| formula | space group | case | theory | remark | result |
|---|---|---|---|---|---|
| Ga3AlSb4 | Amm2 | +2.4% uniaxial strain along [001], other dimensions held | PET-OMAD-S (machine-learned potential) | - | strain energy per atom 3.664 meV per atom; σ_uniaxial (tensile > 0) 1.701 GPa |
| ordered Hg0.75Zn0.25Te | No. 6 | ε_[100] = -2.4%, uniaxial | DFT (PBEsol) | - | strain energy per atom 3.751 meV per atom; σ_uniaxial (tensile > 0) -1.527 GPa |
| FeNbF6 (iron niobium fluoride) | No. 225 | +1% equibiaxial strain in (001) | PET-OMat-S (machine-learned potential) | - | strain energy per atom 1.723 meV per atom; mean in-plane normal stress in the tension-positive convention 1.550 GPa |
| PtPdSe4 | P21/c | +1.5% biaxial strain in the (001) plane | rVV10 | - | strain energy per atom 4.175 meV per atom; mean in-plane normal stress in the tension-positive convention 1.630 GPa |
| skutterudite IrSb3 | - | -0.8% equibiaxial strain in (111) | PET-MAD-S 1.6 (machine-learned potential) | - | strain energy per atom 1.774 meV per atom; mean in-plane normal stress in the tension-positive convention -1.391 GPa |
| PtS2Se2Sn | No. 12 | ε_[001] = +1.6%, uniaxial | PET-MAD-S 1.6+D3(BJ) (machine-learned potential) | - | strain energy per atom 2.057 meV per atom; σ_uniaxial (tensile > 0) 1.824 GPa |
| AlAsSZn | No. 160 | -1.2% equibiaxial strain in (0001) | MS-B86bl | - | strain energy per atom 2.924 meV per atom; mean in-plane normal stress in the tension-positive convention -1.914 GPa |
| stannite Cu2CdSiTe4 | I-42m | +1% biaxial strain in the (001) plane | DFT (r2SCAN) | - | strain energy per atom 1.122 meV per atom; mean in-plane normal stress in the tension-positive convention 0.633 GPa |
| hexagonal CrSi2 | - | ε_[0001] = -2.4%, uniaxial | DFT (PBEsol) | - | strain energy per atom 8.794 meV per atom; σ_uniaxial (tensile > 0) -10.25 GPa |
| intermetallic MnCuZn6 | No. 123 | -1% equibiaxial strain in (001) | DFT (r2SCAN) | doubtful | strain energy per atom 0.443 meV per atom |
| In3GaSe2S2 | R3m | +2% biaxial strain in the (0001) plane | PET-OMat-S+D3(BJ) (machine-learned potential) | - | strain energy per atom 5.610 meV per atom; mean in-plane normal stress in the tension-positive convention 1.694 GPa |
| CrB-type YSi | Cmcm | +0.8% uniaxial strain along [100] | PET-OMat-S (machine-learned potential) | - | strain energy per atom 0.471 meV per atom; σ_uniaxial (tensile > 0) 0.886 GPa |
| intermetallic Sc3Zr2TiCo6 | No. 65 | +2.4% (001) biaxial strain, out-of-plane dimension fixed | PET-OMat-S (machine-learned potential) | - | strain energy per atom 15.05 meV per atom; mean in-plane normal stress in the tension-positive convention 6.279 GPa |
| Ra2ZrSnO6 (radium zirconium tin oxide) | No. 225 | -1% equibiaxial strain in (001) | DFT (PBEsol) | - | strain energy per atom 2.959 meV per atom; mean in-plane normal stress in the tension-positive convention -3.287 GPa |
| ordered In0.5Ga0.5BiS | No. 8 | +3.38% shear deformation between [001] and [010] | r²SCAN+D3(BJ) | - | strain energy per atom 1.912 meV per atom; stress in shear 0.634 GPa |
| AgInTe2 (silver indium telluride) | No. 121 | -1% equibiaxial strain in (110) | DFT (r2SCAN) | - | strain energy per atom 1.084 meV per atom; mean in-plane normal stress in the tension-positive convention -0.506 GPa |
| BaLaAgS3 (barium lanthanum silver sulfide) | No. 63 | ε_[001] = +1.5%, uniaxial | DFT (PBEsol) | - | strain energy per atom 1.309 meV per atom; σ_uniaxial (tensile > 0) 1.100 GPa |
| ordered Ga0.25Al0.75As0.5P0.25Sb0.25 | No. 6 | +1% equibiaxial strain in (001) | PET-OMAD-S (machine-learned potential) | - | strain energy per atom 2.002 meV per atom; mean in-plane normal stress in the tension-positive convention 1.336 GPa |
| double perovskite Ba2HoO6Sb | - | -1.5% equibiaxial strain in (001) | DFT (PBEsol) | not the ground state; doubtful: the cells may be in different spin or electronic states, so their differences needn't come from the stated change | strain energy per atom 18.87 meV per atom |
| CaO6PbSrZr | No. 146 | ε_[1-100] = +1.6%, uniaxial | DFT (PBEsol) | - | strain energy per atom 1.893 meV per atom; σ_uniaxial (tensile > 0) 2.730 GPa |
| CGe2Si | No. 25 | +1.5% equibiaxial strain in (001) | PET-MAD-S 1.6 (machine-learned potential) | doubtful: it relaxed to a cell whose proportions differ from the given one's by over 8% | strain energy per atom 4.127 meV per atom; mean in-plane normal stress in the tension-positive convention 2.740 GPa |
| cuprite Cu2O | - | ε_[111] = +2.25%, uniaxial | rigid-ion Morse (force field) | - | strain energy per atom 1.077 meV per atom; σ_uniaxial (tensile > 0) 1.187 GPa |
| L10 PtV | - | ε_[001] = +1%, uniaxial | MEAM (force field) | - | strain energy per atom 2.156 meV per atom; σ_uniaxial (tensile > 0) 4.581 GPa |
| Cs2TiSe3 (cesium titanium selenide) | No. 63 | +1% equibiaxial strain in (010) | DFT (r2SCAN) | - | strain energy per atom 0.940 meV per atom; mean in-plane normal stress in the tension-positive convention 0.417 GPa |